With r2SCAN+rVV10, we obtain for BiMoSbSe5 [P1] a V/N of 26.8 Å^3/atom.
Calculations on ScZrFe3Ru intermetallic [R3m] with DFT-PBEsol yield a V/N of 14.2 Å^3/atom.
With DFT-r2SCAN, we obtain for the iron gallium carbide Fe2GaC [P63/mmc] a V/N of 10.6 Å^3/atom.
Calculations on the nickel palladium tin oxide Ni2PdSnO5 [Pm] with r2SCAN+U+rVV10 yield a V/N of 10.9 Å^3/atom.
With DFT-r2SCAN, we obtain for Ti4Mn4Al intermetallic [R-3] a V/N of 14.7 Å^3/atom.
Calculations on the palladium telluride Pd5Te4 [P3] with r2SCAN+rVV10 yield a V/N of 22.6 Å^3/atom.
With r2SCAN+rVV10, we obtain for AlAsIn2P2 [Cmc21] a V/N of 24.4 Å^3/atom.
Calculations on FeReF7 [P-1] with r2SCAN+U+rVV10 yield a V/N of 13.4 Å^3/atom.
Calculations on MgVO2 [I41/amd] with DFT-r2SCAN yield a V/N of 9.6 Å^3/atom.
With r2SCAN+rVV10, we obtain for AgHg2InTe4 [I-4] a V/N of 34.1 Å^3/atom.
With r2SCAN+rVV10, we obtain for the rubidium chromium sulfide Rb2CrS2 [Immm] a V/N of 26.9 Å^3/atom.
With DFT-r2SCAN, we obtain for the hafnium platinum silicide Hf4PtSi5 [Cm] a V/N of 16.5 Å^3/atom.
Calculations on AuScHfO5 [P21] with DFT-r2SCAN yield a V/N of 12.2 Å^3/atom.
With r2SCAN+rVV10, we obtain for H2Si3CO5 [Fmm2] a V/N of 15.1 Å^3/atom.
With DFT-r2SCAN, we obtain for the magnesium niobium nitride MgNb2N4 [C2/m] a V/N of 11.9 Å^3/atom.
With r2SCAN+U, we obtain for the iron scandium gallium oxide FeSc2GaO6 [Pna21] a V/N of 11.4 Å^3/atom.
Calculations on ZrAu2Al2 intermetallic [F-43m] with DFT-r2SCAN yield a V/N of 17.7 Å^3/atom.
With r2SCAN+U, we obtain for NiHf2O6 [I4/mmm] a V/N of 9.8 Å^3/atom.
With r2SCAN+rVV10, we obtain for AgSc2O2(PO4) [P-1] a V/N of 11.7 Å^3/atom.
With r2SCAN+rVV10, we obtain for the yttrium zirconium iridium oxide YZrIrO6 [Pca21] a V/N of 12.1 Å^3/atom.
With DFT-r2SCAN, we obtain for the manganese copper phosphide MnCuP [Pnma] a V/N of 13.4 Å^3/atom.
With r2SCAN+U, we obtain for the copper zinc oxide Cu2ZnO4 [Fd-3m] a V/N of 10.1 Å^3/atom.
With DFT-r2SCAN, we obtain for Cu3Si2B2 [R-3] (no spin) a V/N of 12.7 Å^3/atom.
With r2SCAN+rVV10, we obtain for Ag2O5SbSc [P3] a V/N of 13.4 Å^3/atom.
With DFT-r2SCAN, we obtain for the manganese titanium nitride Mn2Ti6N9 [P-31m] a V/N of 10.2 Å^3/atom.
With DFT-r2SCAN, we obtain for the ruthenium oxide Ru3O8 [P21/c] a V/N of 10.8 Å^3/atom.
With r2SCAN+rVV10, we obtain for FIrS [R-3m] a V/N of 15.8 Å^3/atom.
Calculations on La8Ag35In13 intermetallic [Pm] (no spin) with DFT-r2SCAN yield a V/N of 21.4 Å^3/atom.
With DFT-r2SCAN, we obtain for the nickel palladium antimonide Ni2Pd11Sb2 [C2/m] a V/N of 15.1 Å^3/atom.
Calculations on Sc2SnS4 [Cmc21] with r2SCAN+rVV10 yield a V/N of 21.4 Å^3/atom.
Calculations on Ge2Se7W [C2] with r2SCAN+rVV10 yield a V/N of 27.5 Å^3/atom.
Calculations on TiMoPt2 intermetallic [P21/m] with DFT-r2SCAN yield a V/N of 15.3 Å^3/atom.